DFT results

[PBEsol on HSE06 geometries] diamond-cubic germanium (Fd-3m), interstitial Ti atom (Ti_{i}), at the measured lattice, charge +2, spin 1, about C3v symmetry, nucleus: Ge with 4 Ge at 2.44 to 2.45 Å, 6.18 Å from the atom with the most spin, mean of 3 alike (remark: the isotropic part lacks core polarization): isotropic component of the germanium-73 hyperfine tensor = -2.42 MHz, ⁷³Ge anisotropic hf coupling A_aniso (A∥ = A_iso + 2A_aniso) = -0.11 MHz